Calculations on Ir-193 Mossbauer data on Ba2Ir4Si5 [Cmcm] with r²SCAN yield a mean isomer shift against Ir metal of 0.21 mm/s. With r²SCAN, we obtain for Ir-193 Mossbauer data on Cs3Ir2O6 [R-3] a mean isomer shift against Ir metal of -0.42 mm/s. With r²SCAN, we obtain for Ir-193 Mossbauer data on CoIr8 [I4/mmm] a mean isomer shift against Ir metal of 0.20 mm/s. Calculations on Ir-193 Mossbauer data on Sr2RhIr3Sb4 [P-4m2] with r²SCAN yield a mean isomer shift against Ir metal of -0.27 mm/s. Calculations on the 193Ir Mössbauer spectrum of Y2Ir4GaSn3 [P-4m2] with r²SCAN yield a mean isomer shift against Ir metal of -0.16 mm/s. With r²SCAN, we obtain for the 193Ir Mössbauer spectrum of Ca2Ir7Al12 [P-6] a mean isomer shift against Ir metal of 0.79 mm/s. With r²SCAN, we obtain for Ir-193 Mossbauer data on Ru5Ir3 [Pmm2] a mean isomer shift against Ir metal of 0.45 mm/s. Calculations on Ir-193 Mossbauer data on V2NiIr9 [P4/mmm] with r²SCAN yield a mean isomer shift against Ir metal of 0.62 mm/s. Calculations on Ir-193 Mossbauer data on Y2VIr4Si3 [P-4m2] with r²SCAN yield a mean isomer shift against Ir metal of 0.88 mm/s. With r²SCAN, we obtain for Ir-193 Mossbauer data on Y4ScIr5 [P4/mmm] a mean isomer shift against Ir metal of 1.29 mm/s. Calculations on Ir-193 Mossbauer data on Rh2Ir3Pt2 [Cmmm] with r²SCAN yield a mean isomer shift against Ir metal of 0.24 mm/s. With r²SCAN, we obtain for Ir-193 Mossbauer data on Fe2RhIr3 [Cmcm] a mean isomer shift against Ir metal of 0.55 mm/s. With r²SCAN, we obtain for Ir-193 Mossbauer data on RhIr5B4 [C2/m] a mean isomer shift against Ir metal of -0.06 mm/s. With r²SCAN, we obtain for Ir-193 Mossbauer data on Ca2Ir3O8 [C2/m] a mean isomer shift against Ir metal of -0.82 mm/s. Calculations on the 193Ir Mössbauer spectrum of Mg2NiIr3Ge4 [P-4m2] with r²SCAN yield a mean isomer shift against Ir metal of 0.50 mm/s. With r²SCAN, we obtain for the 193Ir Mössbauer spectrum of La2Ir4InSn3 [P-4m2] a mean isomer shift against Ir metal of -0.20 mm/s.